Computed values

| crystal | space group | case | method | remark | result | experimental value |
|---|---|---|---|---|---|---|
| Hf2C | Fd-3m | - | r2SCAN | - | shear modulus of elasticity 80 GPa; Young modulus 204 GPa | - |
| C54 TiSi2 | - | - | r2SCAN | - | total magnetic moment per atom 0.00 Bohr magnetons per atom | - |
| LaTiSbO6 | P2/c, #13 | - | r2SCAN | - | K_0 141 GPa | - |
| Sc5AsSe4 | Immm, #71 | neutral selenium-site vacancy | r2SCAN | - | vacancy-induced change in total magnetic moment 0.00 μ_B | - |
| ZnTeO4 | P2/c | - | the study of doping limits (r2SCAN, against HSE06's band edges) | - | depth of the n-type pinning level below the bottom of the conduction band -0.77 eV; p-type Fermi level limit above E_v 1.52 eV | - |
| BP | P63mc, #186 | - | r2SCAN+rVV10 | - | ΔE_f -0.49 eV/atom | BP (cubic, F-43m): formation enthalpy -29 kcal/mol (295 K, from violet phosphorus) |
| Sc6AsTe7I7 | R32, #155 | - | r2SCAN+D4 | - | density 4.76 g/cc | - |
| TaNb2WSe8 | Imm2, #44 | - | vdW-DF-cx | - | density 7.89 g/cc; energy relative to competing phases 10 meV atom⁻¹; total DOS at the Fermi energy 0.66 per eV per atom | - |
| CsSbSe2 | C2/c, #15 | - | HSE06 | - | calculated E_g 2.49 eV | - |
| LiRhAl2 | Fm-3m, #225 | - | r2SCAN+rVV10 | - | shear modulus of elasticity 67 GPa; Young modulus 172 GPa | - |
| FeSbO4 | P-421m | - | HSE06 | - | max. atomic moment 4.04 μ_B; magnetization 0.00 T; magnetic energy difference ΔE = E_other − E_FM (lowest-energy other order) -80 meV per magnetic atom | - |
| TaMnSb | F-43m | - | r2SCAN | - | ΔE_f -0.04 eV/atom | - |
| BaReO3 (11-22) surface | P63/mmc, #194 | - | r2SCAN | - | surface energy per unit area 1.22 J m-2 | - |
| Ca3ReN3 | P63/m | - | r2SCAN | - | ΔE_f -0.93 eV/atom | - |
| Pd3Au3Zn2Al4 | P-3m1, #164 | - | r2SCAN | - | total magnetic moment per atom 0.00 Bohr magnetons per atom | - |
| ErCo3Si2 | Imma | - | r2SCAN | 4f moments left out | total magnetic moment per atom 0.00 Bohr magnetons per atom | - |
| Pd3Ge (100) surface | Pnma, #62 | - | r2SCAN | - | surface energy per unit area 1.49 J m-2 | - |
| ReSiP | P3m1, #156 | - | r2SCANh | - | total magnetic moment per atom 0.00 Bohr magnetons per atom | - |
| ZrCl2 | P63/mmc | (0001) surface | r2SCAN+D4 | - | VBM depth below vacuum 4.17 eV | - |
| Ca2AuC8 | R-3m, #166 | - | r2SCAN | - | K_0 100 GPa | - |
| NiCu16ZnGe6 | Pm, #6 | - | HSE06 | - | ΔE_f -0.05 eV/atom | - |
| Ag8In7CmTe12Se4 | P1, #1 | - | HSE06 | - | calculated E_g 1.11 eV | - |
| Cs2RbTh6Ga14 | P6/mmm, #191 | - | r2SCAN+rVV10 | - | ΔE_f -0.59 eV/atom | - |
| Se16O31 | C2, #5 | - | r2SCAN+rVV10 | - | total magnetic moment per atom 0.00 Bohr magnetons per atom | - |
| SrCa3Y2Hf8Cu3Te6 | Cmmm, #65 | - | r2SCAN | - | atomic volume 25.8 Å³/atom | - |
| MgCdO2 | I-42d | - | HSE06 | - | calculated minimum vertical gap between the valence and conduction bands 2.65 eV; density 5.06 g/cc; energy relative to competing phases 73 meV atom⁻¹ | - |
| NbAl2 | Cmmm, #65 | - | r2SCAN | - | ΔE_f -0.40 eV/atom | - |
| Ca7AgGe7(PF6)F42 | R3, #146 | - | HSE06 | - | calculated E_g 5.08 eV | - |
| Ba7Ir2O12 | R32, #155 | - | r2SCAN | - | density 6.88 g/cc; energy relative to competing phases 9 meV atom⁻¹; cohesion energy 5.28 eV/atom | - |
| Nb7S2 | I4/mmm | - | r2SCAN+D4 | - | ΔE_f -0.53 eV/atom | - |
| Ti8C2N5 (100) surface | P41212, #92 | - | r2SCAN | - | surface energy per unit area 1.75 J m-2 | - |
| TlGaI4 | P21/c, #14 | - | HSE06 | - | calculated E_g 3.42 eV | - |